First-principles data

baddeleyite-type hafnia, Os dopant on a Hf site, total magnetization (μB): 3 for q = +1, 2 for q = 0 | r2SCAN + one-dimensional multiphonon theory with HSE06 coupling (remark: from an extrapolated curve; other routes probably dominate; such values missed their lab check badly, and real capture can be far faster) | electron capture cross-section σ_n at 300 K via direct multiphonon emission, defect charge q = +1 before capture 2e-22 cm²
amorphous InGaZnO4, Zn atom (bonded to 4 O; 3.94 Å from the defect) at interstitial H (charge -1; as a hydroxyl; nearest metals Zn at 2.4 Å, Ga at 2.5 Å, Ga at 2.7 Å, Zn at 2.9 Å and Zn at 2.9 Å) | r2SCAN (remark: such values missed their lab check; a learned potential made the glass; it may ionize in a larger cell; metals trap two of the electrons, and in HSE06 such forms are almost never as stable as charge +1) | nuclear quadrupole coupling constant C_Q of ⁶⁷Zn 20.5 MHz | asymmetry parameter of the nuclear quadrupole interaction 0.62
boron at the Σ7 (321)[-111] symmetric tilt grain boundary in body-centered cubic molybdenum, A = 0.93 nm² per solute | RPBE (remark: only its sign in r2SCAN was checked against measurements) | Rice-Wang strengthening energy per solute atom (positive = strengthening, negative = embrittling), solute left at its as-cleaved site 0.76 eV
methylated amorphous SiO2 with 2.8 × 10¹⁴ Si-CH3/cm² and 1.4 × 10¹⁴ OH/cm² (SiOCH model), bis(ethylcyclopentadienyl)ruthenium adsorbed on a full inhibitor layer of hexamethyldisilazane (bound by SiMe3(NHSiMe3) + H* → SiC3H9* + SiC3H11N; 0.7 per nm²), 1.45 nm² slab cell, gas phase at 10 Pa | transition-state theory on ωB97M-V//r2SCAN+rVV10 (remark: not checked against measurements; one patch of a glass that a learned potential made; the slab may have a lower form; with estimated vibrations) | lg θ_eq for molecular adsorption at 250 °C, with no reactions considered -7.2
HI adsorbed on Ru(0001) precovered with 11.8 O per nm², 1.02 nm² cell | optB88-vdW//rev-vdW-DF2 (remark: the same calculation in rev-vdW-DF2 missed its lab check on clean surfaces) | ΔE_ads (negative for stable adsorption) -0.58 eV
1,3-dimethylimidazol-2-ylidene adsorbed on Si(100)-(2×1), with one H on each dimer atom, adsorbed without dissociation, 0.85/nm² | HSE06-D3//r2SCAN+rVV10 (remark: not checked against measurements) | binding energy to the surface (negative if bound) -0.47 eV